Calculated properties

compound, space group, system, method, remark, result
Pb2HfTiO6, P4/mmm, at 9 GPa, PBEsol, -, computed lowest direct bandgap 1.587 eV
Mn2CdO3, C2/m, antiferromagnetic order between adjacent (010) planes, rSCAN, doubtful, DOS within ~0.4 eV of EF 0.070 states/eV per atom
alpha′-Ag3In, Pm-3m, +1.6% biaxial strain in the (111) plane, PBE, -, computed band gap Eg 0.00 eV
Al4YPr, F-43m, "(001) biaxial strain, ε = +2%", PBE, -, density 4.333 g/cm3; mean nearest-neighbour (NN) spacing 2.978 angstrom; distance from aluminum to the closest atom in its first coordination shell 2.825 angstrom; maximum first-shell Al–neighbour separation r_max 2.881 angstrom; strain component in the direction normal to (001) -0.844 %
Be5S4Se, I-4m2, -, PET-OMAD-S (machine-learned potential), -, second-order elastic constant C44 74.90 GPa; ν (Hill average) 0.225; polycrystalline longitudinal sound velocity 7.688 km/s; polycrystalline shear wave velocity 4.578 km/s; elastic Debye temperature θD 616.1 K
TaPb2ScO6, Amm2, [001] axis strained uniaxially by -0.5%, WC, -, V/N 13.5 Å^3/atom
zinc-blende SnGe, -, -, GFN1-xTB (tight binding), -, V/N 28.3 Å^3/atom
SnSiS2Se2, P2/m, -, HSE06, -, computed band gap Eg 1.25 eV